At the DFT-PBE level, Cd2 Se1 Te2 Zn1 (Imm2, no. 44) (+3% biaxial (100) strain at constant perpendicular cell length) shows an energy relative to the unstrained cell of 15.70 meV/atom and a mean in-plane stress, positive in tension of 2.480 GPa.
At the PBE+D2 level, S2 Zr1 (P6_3/mmc, no. 194) (remark: doubtful: it includes the strain energy of another functional's geometry) shows an energy relative to the Fm-3m structure of -126.5 meV/atom.